Computed values

intermetallic VZr2 (P6/mmm) was studied in HSE06, where its DOS near E_F (about ±0.2 eV) equals 0.498 states/eV per atom, its electron spin polarization in an energy window around E_F equals 34.32 %, its Voigt–Reuss–Hill shear modulus equals 38.25 GPa, its E_VRH equals 98.99 GPa, its elastic stiffness constant C11 equals 139.0 GPa and its elastic stiffness constant C12 equals 32.08 GPa.

ordered Ta1.5Nb1.5Pt (Pmm2) was studied in SOGGA, where its DOS near E_F (about ±0.2 eV) equals 1.168 states/eV per atom.

When unstrained ZnO (P63mc) is measured, the band gap is 3.37 eV (300 K). wurtzite ZnO (P63mc) (+0.8% biaxial strain in the (10-10) plane) was studied in r2SCAN, where its calculated band gap E_g equals 1.18 eV.

K2Ag2ThS4 (potassium silver thorium sulfide) (C2/m) was studied in r2SCAN, where its min. optical phonon freq. at Γ (imag. as negative) equals 56.96 1/cm, its average high-frequency dielectric constant equals 4.957 and its orientationally averaged refractive index in the long-wavelength limit equals 2.226.

intermetallic CoAl4 (R-3m) was studied in PBEsol+DMFT, where its largest screened d-shell local moment in the paramagnetic phase equals 0.347 μ_B, its largest equal-time local magnetic moment of any d shell equals 1.388 μ_B and its quasiparticle mass enhancement equals 1.494.

Within SOGGA, Mg2LuAs2 (magnesium lutetium arsenide) (P-3m1) (remark: without LO-TO splitting) is found to have a maximum zone-center phonon frequency (no LO-TO splitting) of 289 1/cm.

Within BEEF-vdW, ordered CdS0.25Se0.5Te0.25 (Amm2) is found to have a formation energy per atom of -0.57 eV/atom.

Within PBEsol, B5N3PAs (Imm2) (+0.75% shear strain between [001] and [100]) (remark: without LO-TO splitting) is found to have a maximum zone-center phonon frequency (no LO-TO splitting) of 1022 1/cm.

Within GAM, intermetallic Pd2CuAl (I4/mmm) (remark: without LO-TO splitting) is found to have a maximum zone-center phonon frequency (no LO-TO splitting) of 288 1/cm.

Within PET-OMat-S (machine-learned potential), intermetallic V2TaSn (Cmcm) is found to have a min. optical phonon freq. at Γ (imag. as negative) of 87.00 1/cm.

Pt3Pd3Ag3InGa2 (Cmm2) was studied in HSE06, where its formation energy per atom equals -0.49 eV/atom.

CsRbNa2Ti2O6 (Amm2) was studied in PBEsol, where its incompressibility equals 63 GPa.

MgCd2BeS4 (magnesium cadmium beryllium sulfide) (Pm) was studied in RS-DDH, where its calculated band gap E_g equals 3.47 eV.

Sn2Ge7Si (Imm2) was studied in SCAN, where its DOS near E_F (about ±0.4 eV) equals 0.037 states/eV per atom.

intermetallic Zr3Co2In3 (P-62m) was studied in LDA (remark: doubtful: it includes the strain energy of another functional's geometry), where its formation energy per atom equals -0.43 eV/atom.

Within HSE06, Hf4BN (Cmmm) (remark: doubtful: it includes the strain energy of another functional's geometry) is found to have a formation energy per atom of -0.81 eV/atom.

AgInSe2O8 (C2/m) was studied in PBEsol, where its Debye temperature (elastic) equals 268.8 K.

Within WC, intermetallic TaPt (Pmma) is found to have a DOS near E_F (about ±0.2 eV) of 0.796 states/eV per atom and a ⟨v_F⟩ of 3.977 10⁵ m/s.

Within r2SCAN, LaCrO4 (I41/a) is found to have a net magnetic moment μ of 0.17 Bohr magnetons per atom.

Sc2HfIr2 (P-3m1) (+1.5% uniaxial strain along [11-20]) was studied in BLYP, where its volume equals 20.6 Å^3/atom.

Within HSE06, Sr2AlTaO6 (strontium aluminum tantalum oxide) (R-3) (on the lattice of Ca2AlTaO6) is found to have a calculated smallest direct gap of 5.374 eV.

Within PET-OMat-S+D3(BJ) (machine-learned potential), HfZrSnSe6 (P312) (-1% biaxial strain in the (0001) plane) is found to have a min. optical phonon freq. at Γ (imag. as negative) of 42.26 1/cm.

Cs2NaAlBrF5 (I4mm) was studied in PBEsol, where its largest normal-mode wavenumber at the simulation cell's Brillouin-zone center equals 575.6 1/cm.

Ga4BAs5 (R3m) was studied in r2SCAN (remark: doubtful: the gap is so narrow that the bands may be inverted), where its harmonic mean of the directional hole effective masses equals 0.110 m_0.